Computed values

Niobium-site titanium (site 3 of 3) in monoclinic TaNb<sub>5</sub>Mo<sub>6</sub> (C2/m) (1 out of 10) was studied in vdW-DF-C09 (remark: doubtful: it includes the strain energy of another functional's geometry), where its energy of substitution equals 0.06 eV.

Within PET-OMat-S (machine-learned potential), Fe substituting for Ni in ScNi4Cd (F-43m) (1 in 16) is found to have an energy of substitution of 0.48 eV.

Within LDA, trigonal PtSeTe (P-3m1) is found to have a DOS near E<sub>F</sub> (about ±0.4 eV) of 0.364 states/eV per atom.

Within rVV10, a neutral Pt vacancy in VPt2S4Te2 (P-1) (36-atom cell) is found to have a DOS near E<sub>F</sub> (about ±0.4 eV) of 0.473 states/eV per atom, a spin polarization near the Fermi level of 20.76 %, a total spin magnetic moment of the cell of 1.063 μB and a largest local magnetic moment (spin contribution) of 0.938 μB.